First-principles data

| Formula | Case | Method | Remark | Result |
|---|---|---|---|---|
| surface reaction CH₃CH₂CH₂CH₂_ads → CH₃CH₂CH₂CH_ads + H_ads on Al₃Sc(111), Al/Sc termination | - | rev-vdW-DF2 | - | C-H distance in the transition state (breaking bond) 1.62 Å; magnitude of the transition state's imaginary frequency (rigid slab) 1116 cm-1; net Bader charge on the adsorbate in the transition state -1.43 e; zero-point correction to the forward barrier -0.17 eV |
| CH₂N* → HCN* + H* on the Al-terminated RuAl(100) surface | - | harmonic transition-state theory on RPBE//rev-vdW-DF2 | - | log10 of the forward rate constant in s⁻¹ (200 °C) -7.2; log10 of the forward rate constant in s⁻¹ (300 °C) -3.7; log10 of the forward rate constant in s⁻¹ (400 °C) -1.2; log10 of the backward rate constant in s⁻¹ (300 °C, per site at unit coverages) 1.7 |
| isolated slab with 8 metal-atom layers built from bulk P21/c Hf₀.₅Zr₀.₅O₂ in the (111) orientation | Hf/Zr alternating plane by plane, after adsorption of 4 H₂O per side per 49 Å² cell | r2SCAN+rVV10 | not checked against measurements; sensitive to the arrangement of H | change from the bulk in the spacing between cation layers 7 and 8 (counted from the face with the higher vacuum level) 0.3 % |
| the gas-phase dissociative ionization e⁻ + WF2Cl3 → WFCl3 + F⁺ + 2 e⁻ | - | r2SCAN-D4//ωB97X-D3(BJ) | not checked against measurements | thermochemical threshold energy at 0 K 22.33 eV |
| chlorine at the coincidence interface joining the (111) face of copper to the tantalum-terminated (0001) face of trigonal Ta₂N | 1 solute per 0.72 nm², 13:9 surface unit cell match, twist angle 13.9°, Ta₂N strain -1.2% and -1.2% | r2SCAN meta-GGA | not checked against measurements; an idealized interface, with no sites tried inside the Ta2N; the conductor would break within itself first | free-surface segregation energy from a substitutional site in bulk Cu (negative if bound) (solute on the Ta2N fracture surface) -5.15 eV |
| the gas-phase dissociative electron attachment e⁻ + VO(OMe)3 → V(OMe)3 + O⁻ | - | ωB97M-V//ωB97X-D3(BJ) | not checked against measurements | thermochemical threshold energy at 0 K 4.34 eV |
| am-InGaZnO₄ | Ga atom (neighbours O at 1.83, 1.84 and 1.92 Å; H at 1.62 Å; nearest metal In at 3.08 Å; 1.62 Å from the defect) at an O vacancy holding two H (charge +2; as one H on metal and a hydroxyl; the missing O was bonded to 2 In and 1 Ga; nearest metals Ga at 1.8 Å, In at 2.1 Å, In at 3.0 Å, Ga at 3.7 Å and Ga at 3.7 Å) | r2SCAN meta-GGA | not checked against measurements; a learned potential made the glass; without the cell's charged background, about 0.2 eV higher per unit of positive charge; with the core hole its sign may differ | initial-state Ga 1s binding-energy shift (relative to its element's mean in the defect-free film) 0.46 eV; initial-state Ga 1s binding-energy shift (relative to the same atom without the defect) 0.48 eV |
| α-cristobalite SiO2(101) with 4.9 single silanols per nm² | band of the antisymmetric Si-O stretch of O bonded to two Si (mixed with the rock of CH3 bonded to N; one mode per cell) at the reacting site after the step O-H* + SiMe2(NMe2)2 → O-SiMe(NMe2)2* + CH4, 1.6 nm² cell | rev-vdW-DF2 | not checked against measurements; the product may have lower forms | infrared intensity (per cell, field normal to the surface) 92 km/mol |
| F adatom on Ir(211) | - | rev-vdW-DF2 | this method missed its lab check | adsorption energy (negative if bound) -4.25 eV; formation energy (against HF(g) and H2(g)) -0.36 eV |
| NH₂/H-terminated AlN(101̄0) (one NH₂ per surface Al, one H per surface N) | reaction N-AlMe(OiPr)* + NH2 → N-AlMe(OCMe2)* + NH3 (hydrogen abstraction by a radical; following N-H* + AlMe2(OiPr) → N-AlMe(OiPr)* + CH4; the grafted Al is bonded to one N and one NH2 of the surface), 0.93 nm² surface cell | RPBE//r2SCAN+rVV10 | not checked against measurements | reaction energy (from the separated reactants to the separated products) -0.88 eV; reaction energy (from the separated reactants to the adsorbed products, before desorption) -0.87 eV; desorption energy of the gaseous product -0.01 eV |
| an O vacancy near the interface of orthorhombic Hf0.5Zr0.5O2(100) on amorphous SiO2 | 5.0 Å into the amorphous SiO2 from interface 1, total charge 0, reaction: Si-Si + H2O → Si-OH + H-Si | r2SCAN + transition-state theory with a kT/h prefactor | one path at one site in one model; may include a change elsewhere in the stack; the products have a lower arrangement; not checked against measurements | log10 of the zero-point-corrected reverse rate per second (at 125 °C) -19.4; log10 of the zero-point-corrected reverse rate per second (at 400 °C) -6.0 |
| ZB gallium arsenide | Hᵢ-V_Ga pair, charge -1, spin 1/2, about Cs symmetry, nucleus: As with 3 Ga at 2.43 to 2.46 Å, with the most spin, mean of 2 alike | DD-PBE0 on HSE06 geometries | probably depends on the cell's size; the isotropic part lacks core polarization | isotropic ⁷⁵As hyperfine coupling a 250 MHz; axial ⁷⁵As hyperfine coupling b (A∥ = a + 2b) 70.9 MHz |
| anatase TiO₂(101) covered with 10.3 F per nm² | reaction Ti(hfac)* + F* + Hhfac(g) → Ti(hfac)2* + HF(g) at a top Ti atom (originally bonded to 4 O and 2 F), surface unit cell of 1.16 nm² | rev-vdW-DF2//r2SCAN+rVV10 | not checked against measurements; a state may be metastable; crowded by its periodic images | reaction energy of the ligand's uptake 0.95 eV |
| single Cu adatom at a B-type step on Cu(111) | - | transition-state theory on r2SCAN+rVV10 | this method missed its lab check on barriers | rate per path of descending the step by a hop (25 °C) 1100 s⁻¹; rate per path of descending the step by a hop (100 °C) 80000 s⁻¹; rate per path of descending the step by a hop (250 °C) 1.1e+07 s⁻¹; rate per path of descending the step by a hop (400 °C) 1.6e+08 s⁻¹ |
| near-interface trivalent silicon (two N back bonds, one O back bond), Si₂N₂O on Si(001) | 3.4 Å into the amorphous Si2N2O from interface 2, total charge 0, reaction: Si• + H2 → Si-H + H | r2SCAN meta-GGA | one path at one site in one model; the released atom ends up bonded, not free; not checked against measurements | forward barrier 0.79 eV |
| gas-phase dissociative ionization e⁻ + GeCl2(OiPr) → GeCl(OiPr)⁺ + Cl + 2 e⁻ | - | ωB97M-V//ωB97X-D3(BJ) | not checked against measurements | thermochemical threshold energy at 0 K 11.22 eV |